Calculated properties

Calculations on iodine incorporated on the tellurium sublattice in rock salt InTe (substitution level 1/16) with SOGGA yield a near-Fermi-level density of states (DOS, window half-width ≈ 0.4 eV) of 0.440 states/eV per atom.

Calculations on monoclinic ordered Hf1.5Ti0.5MoC2N (space group C2) with MACE-MPA-0 (machine-learned potential) yield an average volume per atom of 11 Å3/atom.

Calculations on CsCl-type NpAs with OFR2 yield a calculated band gap of 0.0 eV.

Calculations on hexagonal Hf3Zr3AuSb2 (hafnium zirconium gold antimonide) (space group P-62m) with HSE06 (remark: doubtful: it includes the strain energy of another functional's geometry) yield a formation enthalpy of -0.7 eV atom⁻¹.

With PBEsol, we obtain for a neutral aluminum-on-copper antisite in L21 MnCu2Al (32-atom host supercell) (remark: doubtful) a net magnetic moment of the simulation cell (spin only) of 27.19 μ_B.

With r2SCAN, we obtain for the (0 0 1) tetragonal VOF surface (space group P41212) (7.6 Å thick film) an electron affinity (EA) of 3.4 eV.

Calculations on a (100)-oriented slab of TiAu intermetallic (ca. 14 Å thick, outermost gold exchanged for platinum) with PBEsol+DMFT yield a maximum dynamically screened moment of a d shell in the paramagnetic state of 0.509 μ_B, a maximum equal-time d-shell moment of 1.733 μ_B and a quasi-particle mass in units of the bare band mass of 1.399.

With PBEsol, we obtain for Hf3W3C4Si2 (space group P3m1) a formation enthalpy of -0.4 eV atom⁻¹.

Calculations on arsenic incorporated on the tellurium sublattice (site 2 of 3) in monoclinic ordered HfS0.5Te1.5 (space group Pm) (substitution level 1/12) with r2SCAN (remark: doubtful: it includes the strain energy of another functional's geometry) yield a substitution energy of 1.1 eV.

Calculations on TaVFe2P2 (space group Pmn21) with PBEsol yield a formation enthalpy of -0.9 eV atom⁻¹.

With LDA, we obtain for orthorhombic Ta3W2Mo intermetallic (space group Cmmm) a near-Fermi-level density of states (DOS, window half-width ≈ 0.4 eV) of 0.722 states/eV per atom.

With OFR2, we obtain for nitrogen incorporated on the oxygen sublattice in trigonal SrRuOsO6 (strontium ruthenium osmium oxide) (space group P312) (doped with 2.78% nitrogen) (remark: doubtful) a net magnetic moment of the simulation cell (spin only) of 1 μ_B and a largest local magnetic moment (spin contribution) of 1.337 μ_B.

With HSE06, we obtain for orthorhombic Mg2GeO4 (space group Fddd) a calculated largest Eg near the Fermi energy of 4.989 eV and a calculated gap between the highest occupied and lowest unoccupied levels of 4.989 eV. Experiment gives Mg2GeO4 (spinel, Fd-3m) an optical gap of 5.1 eV (film, spectroscopic ellipsometry).

Calculations on the (110) surface of Hf2ZrCoCu2Al3 (space group Amm2) (3.7 Å film) with r2SCAN yield an average nearest-neighbor distance ⟨dNN⟩ of 2.453 Å, a vertical distance between the film's topmost and bottommost nuclei of 3.416 Å and a shortest nearest-neighbor distance of 2.398 Å.

Calculations on the (1 0 0) orthorhombic InSbSe3 surface (space group Pnma) (10.1 Å thick film) with LDA yield an electron affinity (EA) of 4.9 eV.

With AM05, we obtain for a neutral lanthanum vacancy defect in tetragonal CaLaY2Ru intermetallic (space group P4/mmm) (relative to the pure elements, supercell of 30 atoms) (remark: doubtful: it includes the strain energy of another functional's geometry) an E_form of 2.5 eV.

With r2SCAN, we obtain for a neutral vanadium vacancy defect in tetragonal VNi intermetallic (space group P4/nmm) (32-atom host supercell) a mean outward displacement of first-shell atoms from the defect site of -0.053 Å and a max. displacement of host atoms of 0.136 Å.

With vdW-DF, we obtain for Cd substituting for Ga (site 2 of 3) in Ca2Ir3ZnGa4 (space group P-4m2) (1 in 16) a near-Fermi-level density of states (DOS, window half-width ≈ 0.4 eV) of 0.453 states/eV per atom.

With PBEsol, we obtain for Ca6SiGeN6 (space group R3) a longitudinal sound velocity vl (polycrystalline) of 7.007 km s⁻¹, a vt (polycrystal) of 4.156 km s⁻¹ and a θD from elastic constants of 549.1 K.

Calculations on bismuth incorporated on the selenium sublattice (site 5 of 8) in trigonal ordered Ga0.75Al0.25Se (space group P3m1) (substitution level 1/24) with SevenNet-l3i5+D3(BJ) (machine-learned potential) yield a substitution energy of 1.8 eV.

With r2SCAN, we obtain for arsenic incorporated on the antimony sublattice (next to 4 Ga) in orthorhombic ordered In0.25Ga0.75Sb (space group Pmm2) (substitution level 1/16) a unit cell dimension a of 4.383 Å, a lattice parameter b of 8.787 Å, a unit-cell parameter c of 6.212 Å, an average distance from the impurity site to the 4 nearest atoms of 2.525 Å and a change in average atomic volume of -1.398 %.

Calculations on the (0 1 0) face of monoclinic Zr2S3 (zirconium sulfide) (space group C2/m) (5.4 Å thick film) with LDA yield a work function Φ of 4.7 eV.

With MACE-MPA-0 (machine-learned potential), we obtain for trigonal Hf2NiCu3Al2 intermetallic (space group P3m1) (remark: without LO-TO splitting) an ω_max(Γ) of 323 cm^-1.

With LDA, we obtain for gold incorporated on the aluminum sublattice in Ta4AlC3 MAX phase (doped with 25% gold) a near-Fermi-level density of states (DOS, window half-width ≈ 0.4 eV) of 0.314 states/eV per atom.